First-principles data

HfPtS3Se (space group Cm) was studied in r2SCAN+rVV10, where its average distance from the Hf site to its 6 nearest neighbors equals 2.575 angstrom. β-Sn (space group I4<sub>1</sub>/amd) (-2.4% axial strain in the [100] direction) was studied in PET-OMat-S (machine-learned potential) (remark: without LO-TO splitting), where its maximum zone-center phonon frequency (no LO-TO splitting) equals 114 1/cm. Experiment gives unstrained Sn (β-Sn, I41/amd) a highest zone-centre phonon of 132.5 cm⁻¹ (Γ5 mode, neutron scattering). Within TPSS, SiGe (space group P-3m1) (-1.5% biaxial strain in the (0001) plane) is found to have an energy relative to the unstrained structure of 13.10 meV per atom and a ⟨σ<sub>∥</sub>⟩ (tension positive) of -3.348 GPa. trigonal W<sub>4</sub>S<sub>3</sub>Se<sub>5</sub> (space group P3m1) (biaxially strained by -1.2% in the (0001) plane) was studied in r2SCAN+D3(BJ), where its lowest q = 0 optical phonon frequency ν<sub>opt</sub> (minus sign if imaginary) equals 16.39 1/cm. trigonal Cs<sub>3</sub>FBr<sub>2</sub> (space group P-3m1) was studied in SevenNet-0 (machine-learned potential), where its mean atomic volume equals 42.0 A^3/atom. tetragonal Mn<sub>3</sub>FeNi<sub>2</sub> (space group P4/mmm) was studied in SevenNet-l3i5 (machine-learned potential) (remark: doubtful: it relaxed to a cell whose proportions differ from the given one's by over 8%), where its bulk modulus B equals 268 GPa. Within SCAN, Cs3Rb5Se4 (space group Pm) is found to have a calculated direct band gap of 2.135 eV. cubic BaSn<sub>3</sub>Te<sub>4</sub> (space group Pm-3m) was studied in M08-HX, where its calculated band gap equals 3.01 eV. Within r2SCAN, tetragonal LaRu<sub>2</sub>GeP (space group I4mm) (biaxially strained by -1% in the (001) plane) is found to have a mean atomic volume of 17.8 A^3/atom. tetragonal V<sub>3</sub>PtGeSi<sub>3</sub> (space group P4mm) was studied in HSE06, where its E<sub>f</sub> equals -0.20 eV atom⁻¹. Within PET-OMAD-S (machine-learned potential), orthorhombic GaAl<sub>2</sub>B<sub>2</sub>As<sub>5</sub> (space group Imm2) is found to have a modulus of rigidity (Hill average) of 49.34 GPa, a VRH Young's modulus of 124.5 GPa, a Hill-averaged Poisson ratio of 0.261, a Vickers hardness (empirical model) of 7.451 GPa, a longitudinal wave speed c<sub>L</sub> in a polycrystal of 5.768 km/s and an isotropic aggregate V<sub>S</sub> of 3.279 km/s. Within rVV10, CH2N4 (space group P1) (at 4 GPa) is found to have a lowest q = 0 optical phonon frequency ν<sub>opt</sub> (minus sign if imaginary) of 145.3 1/cm.